First-principles data

formula & method & remark & result \\
\hline
NbAu2(10-10) [P6/mmm]/Ag2GeS3(100) [Cmc21] junction & r2SCAN+rVV10 & this method failed a lab check: work of separation & interface separation energy 2.63 J/m^2 \\
ZrSe3(001) [P21/m]/YAlO3(001) [Pnma] junction & r2SCAN+rVV10 & - & interface separation energy 0.48 J/m^2; shortest nearest-neighbor distance across the interface 3.23 Å; interface dipole barrier -0.56 eV \\